formula; space group; case; functional; remark; result
monoclinic Ba2GeAs2; P2_1/c, No. 14; In replacing Ge, 1 out of 8; PBEsol; -; "M_tot per cell 0.954 μB; largest local magnetic moment (spin contribution) 0.073 μB"
orthorhombic MgAg2InF7; Imma, No. 74; Ti replacing In, 1 out of 4; r2SCAN; doubtful: the moment doesn't fit the electron count, so bands are partly filled on this k-mesh; "M_tot per cell 0.889 μB; largest local magnetic moment (spin contribution) 0.636 μB"
T-YNbO4; -; Te replacing Nb, 25% Te doping; r2SCAN; -; M_tot per cell 1 μB
Bi2Si3O9; P63/m; Fe substituting for Si, 1 in 6; PBEsol; -; "M_tot per cell 4 μB; largest local magnetic moment (spin contribution) 2.833 μB"
LiYF4; I41/a; neutral Y vacancy, 24-atom cell; r2SCAN-L; -; "M_tot per cell 3 μB; largest local magnetic moment (spin contribution) 0.459 μB"
monazite-type BiPO4; P2_1/c, No. 14; Si replacing P, 25% Si doping; TASK; -; "M_tot per cell 0.997 μB; largest local magnetic moment (spin contribution) 0.210 μB"
trigonal MgZnO2; P3m1, No. 156; neutral vacant Zn site, 36-site supercell; PBEsol; -; "M_tot per cell 2 μB; largest local magnetic moment (spin contribution) 0.231 μB"
orthorhombic Cs2RbOCl; Cmcm, No. 63; F replacing O, 1 out of 6; HSE06; doubtful; M_tot per cell 1 μB
orthorhombic MgZn4O5; Immm, No. 71; Ni replacing Zn (site 2 of 2), 1 out of 20; r2SCAN; -; "M_tot per cell 2 μB; largest local magnetic moment (spin contribution) 1.666 μB"
Sr2ZnGe2OS6; P-421m; Bi substituting for S (next to 1 Ge), 1 in 12; PBEsol+D3(BJ); doubtful: the moment doesn't fit the electron count, so bands are partly filled on this k-mesh; "M_tot per cell 0.501 μB; largest local magnetic moment (spin contribution) 0.317 μB"
tetragonal Cs2InCl5; P4/mmm, No. 123; Te replacing Cl (6-fold site), 1 out of 20; PBEsol; -; "M_tot per cell 1 μB; largest local magnetic moment (spin contribution) 0.481 μB"
tetragonal TiZnIn2; P4/mmm, No. 123; Mn replacing Ti, 12.5% Mn doping; HSE12s; doubtful; M_tot per cell 4.164 μB
tetragonal AgGaTe2; I-42d, No. 122; Ni replacing Ag, 1 out of 8; PBEsol; -; "M_tot per cell 0.925 μB; largest local magnetic moment (spin contribution) 0.516 μB"
scheelite-type SrMoO4; I4_1/a, No. 88; Rh replacing Mo, 12.5% Rh doping; r2SCAN+rVV10; -; "M_tot per cell 1 μB; largest local magnetic moment (spin contribution) 0.382 μB"
tetragonal BeSe; P4/nmm, No. 129; Sb replacing Se, 1 out of 16; LDA; doubtful; "M_tot per cell 0.343 μB; largest local magnetic moment (spin contribution) 0.060 μB"
orthorhombic Cs4HBr3; Cmmm, No. 65; Te replacing Br (site 1 of 2), 8.33% Te doping; r2SCAN; -; "M_tot per cell 1 μB; largest local magnetic moment (spin contribution) 0.791 μB"
Cr2Ti2NbN5; I4mm; neutral Ti vacancy (site 1 of 2), 50-atom cell; HSE06; "not the ground state; doubtful"; M_tot per cell 27.91 μB
tetragonal In2PBi; I-42d, No. 122; Sn replacing Bi, 1 out of 8; r2SCAN; doubtful; "M_tot per cell 0.500 μB; largest local magnetic moment (spin contribution) 0.076 μB"
Mg2HgZn3S6; Cm; Sb substituting for Zn (site 3 of 3), 1 in 9; r2SCAN; -; "M_tot per cell 1 μB; largest local magnetic moment (spin contribution) 0.343 μB"
tetragonal MnV2O4; I4_1/amd, No. 141; In replacing Mn, 1 out of 4; HSE06; not the ground state; "M_tot per cell 32 μB; largest local magnetic moment (spin contribution) 4.527 μB"
orthorhombic Ag2FeSnSe4; Pmn2_1, No. 31; vanadium replacing Sn, 1 out of 4; r2SCAN+rVV10; -; "M_tot per cell 1 μB; largest local magnetic moment (spin contribution) 3.401 μB"
ScNbO4; Pnc2; Mo substituting for Nb, 1 in 4; mBEEF; -; "M_tot per cell 1 μB; largest local magnetic moment (spin contribution) 0.828 μB"
Na2AgTlF6; R3; neutral Tl interstitial, 30-atom cell; AM05; doubtful; "M_tot per cell 0.117 μB; largest local magnetic moment (spin contribution) 0.048 μB"
CaB2S4; Cc; neutral B vacancy (3-fold site), 42-atom cell; r2SCAN; -; M_tot per cell 1 μB
gamma-CsPbCl3; -; Al replacing Pb, 25% Al doping; PBEsol; doubtful; "M_tot per cell 0.333 μB; largest local magnetic moment (spin contribution) 0.064 μB"
orthorhombic K2P3; Fddd, No. 70; neutral vacant K site (10-fold site), 40-site supercell; PBEsol; -; "M_tot per cell 0.948 μB; largest local magnetic moment (spin contribution) 0.062 μB"
epsilon-In2S3; -; Nb replacing In, 1 out of 12; WC; doubtful: the moment doesn't fit the electron count, so bands are partly filled on this k-mesh; "M_tot per cell 1.375 μB; largest local magnetic moment (spin contribution) 0.683 μB"
Ti4MnSe8; R-3m; Sn substituting for Ti (site 2 of 2), 1 in 16; HISS; doubtful; M_tot per cell 28 μB
beta-GaSe; -; Fe replacing Ga, 1 out of 16; r2SCAN+rVV10; -; "M_tot per cell 5 μB; largest local magnetic moment (spin contribution) 3.651 μB"
V2CdBr6; -; neutral Br vacancy (next to 1 Cd and 2 V) in a sheet, 27-atom cell; PBEsol; not the ground state; "M_tot per cell 17 μB; largest local magnetic moment (spin contribution) 2.535 μB"
monoclinic AsS2; P2_1, No. 4; Zn replacing As (site 3 of 4), 1 out of 8; rVV10; -; "M_tot per cell 1 μB; largest local magnetic moment (spin contribution) 0.205 μB"
chalcopyrite MgSiP2; -; Bi replacing Si, 1 out of 10; optB86b-vdW; -; "M_tot per cell 0.947 μB; largest local magnetic moment (spin contribution) 0.079 μB"